- copper metavanadate in Pbam: r²SCAN+U+rVV10 magnetization M 0.00 μB/atom
- Sr3LaAl8 intermetallic in Pmm2: r2SCAN meta-GGA (remark: the magnetic order is undecided) magnetization M 0.07 μB/atom